tetragonal AgCuCdGeSe4 (space group #82), Ni_Ag defect, substituted fraction x = 1/4
functional: SevenNet-0 (machine-learned potential)
substitutional energy: 0.39 eV

trigonal NbS (space group #156), F_S defect, substituted fraction x = 1/18
functional: GAM
remark: doubtful: it includes the strain energy of another functional's geometry
substitutional energy: -0.78 eV

cubic MnRhCoGe (space group #216), Pd_Rh defect, substituted fraction x = 1/8
functional: DFT-PBEsol
substitutional energy: 0.61 eV

MgCdZn2O4 (space group Cmmm), Cl substituting for O (next to 2 Cd, 2 Mg and 2 Zn), 1 in 16
functional: rMS-RPBEl
remark: doubtful: it includes the strain energy of another functional's geometry
substitutional energy: 3.22 eV

hexagonal Co6BGe2 (space group #189), Zn_Ge defect, substituted fraction x = 1/6
functional: DFT-PBEsol
substitutional energy: 0.70 eV

Rb2ZnP2Se6 (space group P-1), Sb substituting for Se (site 5 of 6), 1 in 24
functional: DFT (LDA)
remark: doubtful: it includes the strain energy of another functional's geometry
substitutional energy: 1.66 eV

RbLiCrO4 (space group P63), S substituting for O (5-fold site), 1 in 24
functional: hybrid DFT (HSE06)
remark: doubtful: it includes the strain energy of another functional's geometry
substitutional energy: 2.41 eV

trigonal Cd4Hg2S5Se (space group #156), Bi_Hg defect (next to 1 S and 3 Se), substituted fraction x = 1/6
functional: DFT-PBEsol
substitutional energy: 1.01 eV

orthorhombic Sc3Cu2Ga3 (space group #63), Hf_Sc defect (next to 4 Cu, 7 Ga and 4 Sc), substituted fraction x = 1/18
functional: DFT (r2SCAN)
substitutional energy: 0.37 eV

hexagonal Y2O3 (space group #164), Rh_Y defect, substituted fraction x = 1/12
functional: SevenNet-0 (machine-learned potential)
substitutional energy: 7.99 eV

Ti2Ag (space group I4/mmm), Fe substituting for Ti, 1 in 18
functional: r2SCAN+rVV10
substitutional energy: 0.84 eV

monoclinic Cu9Sn2Sb (space group #12), Zn_Cu defect (site 1 of 4), substituted fraction x = 1/36
functional: PET-OMat-S (machine-learned potential)
substitutional energy: 0.16 eV

hexagonal HfPdNiAl (space group #186), Au_Ni defect, substituted fraction x = 1/8
functional: PET-OMat-S (machine-learned potential)
substitutional energy: 0.14 eV

tetragonal InGaAl2Sb4 (space group #82), Cd_In defect, substituted fraction x = 1/5
functional: DFT-PBEsol
remark: doubtful
substitutional energy: 0.46 eV

L12 TiAl3, Mo_Al defect, substituted fraction x = 1/24
functional: PET-MAD-S 1.6 (machine-learned potential)
substitutional energy: -0.03 eV

cubic antiperovskite Ca3GeO (space group #221), Ti_Ca defect, substituted fraction x = 1/24
functional: DFT (r2SCAN)
remark: doubtful
substitutional energy: 1.91 eV

Ag2ZnGeTe4 (space group I-4), Si substituting for Ge, 1 in 4
functional: BEEF-vdW
remark: doubtful: it includes the strain energy of another functional's geometry
substitutional energy: 0.02 eV

monoclinic LaScTl2Se4 (space group #10), Hf_Sc defect, substituted fraction x = 1/4
functional: r2SCAN+SOC
remark: doubtful: it includes the strain energy of another functional's geometry
substitutional energy: 1.68 eV

monoclinic ordered Sb2S0.5Te2.5 (space group #6), As_Te defect (site 2 of 5), substituted fraction x = 1/20
functional: DFT (r2SCAN)
remark: doubtful: it includes the strain energy of another functional's geometry
substitutional energy: 0.61 eV

tetragonal Y4Rh3Pd (space group #123), Ni_Rh defect (site 3 of 3), substituted fraction x = 1/12
functional: BEEF-vdW
substitutional energy: 0.99 eV

tetragonal CuAlTe2 (space group #122), Na_Al defect, substituted fraction x = 1/8
functional: PET-OMat-S (machine-learned potential)
substitutional energy: 0.57 eV

rhombohedral TiMoC (space group #160), N_C defect (site 2 of 2), substituted fraction x = 1/8
functional: MACE-MPA-0 (machine-learned potential)
substitutional energy: -1.08 eV

monoclinic Ge2N2O (space group #8), W_Ge defect, substituted fraction x = 1/12
functional: DFT-PBEsol
remark: doubtful: it relaxed to a cell whose proportions differ from the given one's by over 8%
substitutional energy: 1.92 eV

hexagonal Ti2ZnN (space group #194), As_N defect, substituted fraction x = 1/8
functional: DFT (r2SCAN)
substitutional energy: 5.32 eV